Compound	Case	Functional	Remark	Log10 of an upper bound on the high-pressure rate constant in s⁻¹ (200 °C)	Log10 of an upper bound on the high-pressure rate constant in s⁻¹ (300 °C)	Log10 of an upper bound on the high-pressure rate constant in s⁻¹ (400 °C)
gas-phase reaction GeH3(SMe) → GeH3 + SMe	-	a collision-limit estimate on ωB97M(2)//PBE0-D3(BJ)	not checked against measurements	-16.4	-10.5	-6.3
the gas-phase reaction Rh(thd)(cod) → Rh(cod) + thd	cod: 1,5-cyclooctadiene, thd: 2,2,6,6-tetramethyl-3,5-heptanedionato	a collision-limit estimate on ωB97M-V//PBE0-D3(BJ)	not checked against measurements	-24.8	-16.5	-10.7
gas-phase reaction SCl → S + Cl	-	a collision-limit estimate on ωB97M-V//PBE0-D3(BJ)	not checked against measurements	-17.1	-11.5	-7.6
the gas-phase reaction InCl2(OMe) → InCl(OMe) + Cl	-	a collision-limit estimate on ωB97M-V//PBE0-D3(BJ)	not checked against measurements	-23.6	-16.6	-11.6
the gas-phase reaction Cr(iPr-amd)3 → Cr(iPr-amd)2 + iPr-amd	iPr-amd: N,N'-diisopropylacetamidinato	a collision-limit estimate on r²SCAN-D4//PBE0-D3(BJ)	not checked against measurements	-11.2	-5.3	-1.1
gas-phase reaction [Ca(NH2)2]2 → 2 Ca(NH2)2	-	a collision-limit estimate on ωB97M-V//PBE0-D3(BJ)	not checked against measurements	-12.2	-6.6	-2.7
gas-phase reaction BH2(CF3) → BH(CF3) + H	-	a collision-limit estimate on r²SCAN-D4//PBE0-D3(BJ)	not checked against measurements	-30.3	-22.1	-16.3
gas-phase reaction MoO2(Me-amd)2 → MoO(Me-amd)2 + O	Me-amd: N,N'-dimethylacetamidinato	a collision-limit estimate on ωB97M-V//PBE0-D3(BJ)	not checked against measurements; unsure, as CCSD(T) disagrees	-34.7	-25.7	-19.4
gas-phase reaction Rh(EtCp)(CO)2 → Rh(EtCp)(CO) + CO	-	a collision-limit estimate on ωB97M-V//PBE0-D3(BJ)	not checked against measurements; a ground state's spin is unsure	-4.7	-0.7	2.1
gas-phase reaction Si(NHEt)(NMe2)3 → Si(NMe2)3 + NHEt	-	a collision-limit estimate on ωB97M(2)//PBE0-D3(BJ)	not checked against measurements	-28.1	-19.5	-13.6
gas-phase reaction Ta(SiH3)Cl4 → Ta(SiH3)Cl3 + Cl	-	a collision-limit estimate on r²SCAN-D4//PBE0-D3(BJ)	not checked against measurements	-25.4	-18.1	-12.9
gas-phase reaction Si(OH)(OtBu)3 → Si(OtBu)3 + OH	-	a collision-limit estimate on ωB97M(2)//PBE0-D3(BJ)	not checked against measurements	-45.1	-34.0	-26.3
the gas-phase reaction ZnCl(OSiMe3) → ZnCl + OSiMe3	-	a collision-limit estimate on ωB97M(2)//PBE0-D3(BJ)	not checked against measurements	-29.4	-21.1	-15.2
the gas-phase reaction PMe2(SMe) → PMe2 + SMe	-	a collision-limit estimate on ωB97M(2)//PBE0-D3(BJ)	not checked against measurements	-12.7	-7.2	-3.4
gas-phase reaction [Sn(NMe2)2]2 → 2 Sn(NMe2)2	-	a collision-limit estimate on ωB97M(2)//PBE0-D3(BJ)	not checked against measurements	5.1	7.7	9.5
gas-phase reaction [La(OMe)3]2 → 2 La(OMe)3	-	a collision-limit estimate on PBE0-D3(BJ)	not checked against measurements	-2.6	1.3	3.9
gas-phase reaction BiPhCl2 → BiCl2 + Ph	-	a collision-limit estimate on ωB97M-V//PBE0-D3(BJ)	not checked against measurements	-7.8	-3.1	0.2
gas-phase reaction WOCl4(OMe2) → WOCl4 + Me2O	-	a collision-limit estimate on CCSD(T)//PBE0-D3(BJ)	not checked against measurements	10.0	11.3	12.3
gas-phase reaction SiH3(NEtMe) → SiH2(NEtMe) + H	-	a collision-limit estimate on ωB97M(2)//PBE0-D3(BJ)	not checked against measurements	-24.6	-17.4	-12.3
the gas-phase reaction RhF → Rh + F	-	a collision-limit estimate on ωB97M-V//PBE0-D3(BJ)	not checked against measurements; spin-orbit coupling is treated only roughly; spin-contaminated; a ground state's spin is unsure; the program warned about an electronic state	-30.1	-22.2	-16.7
gas-phase reaction ReCp(CO)2(NMe3) → ReCp(CO)(NMe3) + CO	-	a collision-limit estimate on PBE0-D3(BJ)	not checked against measurements	-13.2	-7.6	-3.7
gas-phase reaction AlMe2(OiPr) → AlMe2 + OiPr	-	a collision-limit estimate on ωB97M-V//PBE0-D3(BJ)	not checked against measurements	-36.0	-26.3	-19.6
gas-phase reaction Pd(allyl)(hfac) → Pd(allyl) + hfac	hfac: hexafluoroacetylacetonato	a collision-limit estimate on r²SCAN-D4//PBE0-D3(BJ)	not checked against measurements	-26.4	-18.0	-12.1
gas-phase reaction Nb(vinyl)Cl4 → NbCl4 + vinyl	-	a collision-limit estimate on r²SCAN-D4//PBE0-D3(BJ)	not checked against measurements	-2.6	1.1	3.7